At the r²SCAN level, Nb7C2 (Cmc21, No. 36) shows a density of 8.00 g/cm³, an energy above competing phases of 63 meV/atom, a cohesive energy of 7.03 eV/atom and a states at Fermi level of 0.60 per eV per atom. At the r2SCAN+U+rVV10 level, AuCrF7 (P-1, No. 2) shows a density of 5.49 g/cm³ and an energy above competing phases of 12 meV/atom. According to r²SCAN, CsFeMoO5 (Pnna, No. 52) has a density of 3.47 g/cm³, an energy above competing phases of 42 meV/atom and a cohesive energy of 5.18 eV/atom. According to r2SCAN+rVV10, CsSrBi (Pnma) has a density of 5.25 g/cm³, an energy above competing phases of -44 meV/atom and a cohesive energy of 2.66 eV/atom. At the r²SCAN level, YAl4N5 (R3m, No. 160) shows a density of 3.86 g/cm³, an energy above competing phases of 178 meV/atom and a cohesive energy of 5.76 eV/atom. At the r²SCAN level, Mo3C2H (P63/mmc, No. 194) shows a density of 8.81 g/cm³, an energy above competing phases of 51 meV/atom, a cohesive energy of 5.85 eV/atom and a states at Fermi level of 0.40 per eV per atom. According to r2SCAN+rVV10, rock-salt AlP has a density of 3.01 g/cm³, a cohesive energy of 4.03 eV/atom and a states at Fermi level of 0.303 per eV per atom. Experimentally, AlP (F-43m) has a cohesive energy of 4.26 eV per atom. Experimentally, AlP (sphalerite, F-43m) has a density of 2.36 g/cm³ (X-ray density). At the r²SCAN level, BaWCu2 (Pmmn) shows a density of 7.98 g/cm³, an energy above competing phases of 91 meV/atom, a cohesive energy of 4.38 eV/atom and a states at Fermi level of 0.47 per eV per atom. At the r²SCAN level, Mn2RuSn (I-4m2, No. 119) shows a density of 8.87 g/cm³, an energy above competing phases of -47 meV/atom, a cohesive energy of 4.20 eV/atom and a states at Fermi level of 0.34 per eV per atom. At the r²SCAN level, VWO4 (Pbcn, No. 60) shows a density of 7.87 g/cm³, an energy above competing phases of 37 meV/atom, a cohesive energy of 6.41 eV/atom and a states at Fermi level of 0.32 per eV per atom. According to r²SCAN, Zn3Ti2N4 (Pmc21) has a density of 5.20 g/cm³, an energy above competing phases of 39 meV/atom, a cohesive energy of 4.57 eV/atom and a states at Fermi level of 0.04 per eV per atom. At the r²SCAN level, Al4Si3 (R-3m) shows a density of 2.16 g/cm³, an energy above competing phases of 191 meV/atom, a cohesive energy of 3.86 eV/atom and a states at Fermi level of 0.20 per eV per atom.